First-principles data

GGA-PBEsol predicts that scandium at the yttrium position (ScY) (next to 1 Ni and 6 Pt) in Y3Pt2Ni in No. 11 (1 out of 12) has a density of states within about 0.4 eV of the Fermi energy of 0.640 states/eV per atom.
r²SCAN-L predicts that bromine at the selenium position (BrSe) (next to 3 Mo) in TiMo3Se6Te2 in No. 44 (1 out of 12) has a density of states within about 0.4 eV of the Fermi energy of 0.361 states/eV per atom.
SG4 predicts that a neutral Rh vacancy (site 4 of 4) in Ti2Rh9Cu in P4/mmm (48-atom cell) has a density of states within about 0.4 eV of the Fermi energy of 0.979 states/eV per atom.
r²SCAN predicts that P substituting for N in Sc3InN2 in P63/mmc (6.25% P) has a density of states within about 0.4 eV of the Fermi energy of 0.303 states/eV per atom.
MGGAC predicts that carbon at the nitrogen position (CN) in ordered Hf2In0.5Ga0.5N in No. 187 (1 out of 8) has a density of states within about 0.4 eV of the Fermi energy of 0.311 states/eV per atom.
r²SCAN+SOC predicts that molybdenum at the zirconium position (MoZr) (site 1 of 4) in ordered Zr0.625Ti0.375N in No. 35 (1 out of 10) has a density of states within about 0.4 eV of the Fermi energy of 0.365 states/eV per atom.
r²SCAN predicts that tantalum at the titanium position (TaTi) in TiCoSi in No. 189 (1 out of 9) has a density of states within about 0.4 eV of the Fermi energy of 0.636 states/eV per atom.
HISS predicts that tin at the silicon position (SnSi) in CrB-type YSi (1 out of 16) has a density of states within about 0.4 eV of the Fermi energy of 0.397 states/eV per atom.
r²SCAN predicts that LuPtAl in No. 62 has a density of states within about 0.4 eV of the Fermi energy of 0.426 states/eV per atom.
HSE gives I substituting for Se in Sc4BiTe2Se in P2/m (1 in 4) a density of states within about 0.4 eV of the Fermi energy of 0.373 states/eV per atom.
HSE predicts that hexagonal Sb2Te in No. 164 (remark: doubtful) has a density of states within about 0.4 eV of the Fermi energy of 0.111 states/eV per atom.
HSE gives Ti2MoNi in P4/mmm a density of states within about 0.4 eV of the Fermi energy of 0.633 states/eV per atom.
HSE12 predicts that a neutral missing silicon atom (VSi) in LaNi4Si in No. 65 (supercell size: 36 atoms) has a density of states within about 0.4 eV of the Fermi energy of 0.319 states/eV per atom.
LDA+SOC gives iodine at the tellurium position (ITe) (next to 3 Mo) in TiMoSe2Te2 in No. 156 (25% I substitution) a density of states within about 0.4 eV of the Fermi energy of 0.681 states/eV per atom.
r²SCAN gives a neutral missing oxygen atom (VO) (3-fold site) in Sr2Fe3O3S2 in No. 55 (supercell size: 40 atoms) a density of states within about 0.4 eV of the Fermi energy of 0.260 states/eV per atom, a DOS spin polarization near EF of -67.39 %, a total spin magnetic moment of the cell of 45.2 μB and a largest local magnetic moment (spin contribution) of 3.518 μB.
rVV10 predicts that sulfur at the selenium position (SSe) (site 2 of 4) in TaPt3Se8 in No. 164 (1 out of 24) has a density of states within about 0.4 eV of the Fermi energy of 0.329 states/eV per atom.
GGA-PBEsol gives a neutral S vacancy in ZrAg3S4 in P-43m (32-atom cell) a density of states within about 0.4 eV of the Fermi energy of 0.528 states/eV per atom.
HSE03 gives a neutral missing oxygen atom (VO) in infinite-layer BaCuO2 (supercell size: 32 atoms) a density of states within about 0.4 eV of the Fermi energy of 0.160 states/eV per atom.
GGA-PBEsol gives niobium at the tantalum position (Nb_Ta) (site 3 of 3) in VTaC2 in No. 143 (1 out of 9) a density of states within about 0.4 eV of the Fermi energy of 0.503 states/eV per atom.
GGA-PBEsol gives tin at the vanadium position (Sn_V) in corundum V2O3 (1 out of 16) (remark: doubtful) a density of states within about 0.4 eV of the Fermi energy of 0.570 states/eV per atom, a DOS spin polarization near EF of 26.62 %, a total spin magnetic moment of the cell of 16.09 μB and a largest local magnetic moment (spin contribution) of 1.118 μB.
GGA-PBEsol predicts that gold at the palladium position (AuPd) in L12 PdCu3 (1 out of 8) has a density of states within about 0.4 eV of the Fermi energy of 0.342 states/eV per atom.
TM gives silver at the rhodium position (AgRh) (site 2 of 3) in La2ScRh4Si3 in No. 21 (1 out of 12) a density of states within about 0.4 eV of the Fermi energy of 0.630 states/eV per atom.
GGA-PBEsol gives a neutral missing strontium atom (VSr) in Sr2CaLaIr in No. 123 (supercell size: 30 atoms) a density of states within about 0.4 eV of the Fermi energy of 0.899 states/eV per atom.
r²SCAN gives a neutral missing tin atom (VSn) in SnGe14C in No. 156 (supercell size: 64 atoms) a density of states within about 0.4 eV of the Fermi energy of 0.157 states/eV per atom.
GGA-PBEsol gives PdAu2Cu4Sn5 in P3m1 a density of states within about 0.4 eV of the Fermi energy of 0.409 states/eV per atom.
SOGGA gives a neutral missing hafnium atom (VHf) (14-fold site) in Hf3Co in No. 63 (supercell size: 24 atoms) a density of states within about 0.4 eV of the Fermi energy of 1.169 states/eV per atom.
vdW-DF-cx predicts that Heusler FeCo2Ge in Fm-3m has a density of states within about 0.4 eV of the Fermi energy of 1.176 states/eV per atom and a largest local magnetic moment (spin contribution) of 2.785 μB.
r²SCAN gives a neutral cobalt-on-nickel antisite defect (CoNi) in CuCoNiS4 in No. 74 (supercell size: 28 atoms) a density of states within about 0.4 eV of the Fermi energy of 0.361 states/eV per atom.
GGA-PBEsol predicts that Ta12MoW5 in P-1 (close pair) has a density of states within about 0.4 eV of the Fermi energy of 0.908 states/eV per atom and an E(pair) − E(isolated defects) of 0.003 eV.
OFR2 gives platinum at the palladium position (PtPd) (12-fold site) in SrPd3Si in No. 12 (1 out of 18) a density of states within about 0.4 eV of the Fermi energy of 0.397 states/eV per atom.
HSE predicts that MnFe2Co3Ni6 in No. 10 (remark: doubtful: the run may have ended in a false, metastable or unconverged electronic or spin state) has a density of states within about 0.4 eV of the Fermi energy of 0.259 states/eV per atom and a DOS spin polarization near EF of -20.07 %.
vdW-DF-cx predicts that a neutral iridium-on-ruthenium antisite defect (Ir_Ru) in VRuIr6 in No. 123 (supercell size: 32 atoms) has a density of states within about 0.4 eV of the Fermi energy of 0.926 states/eV per atom.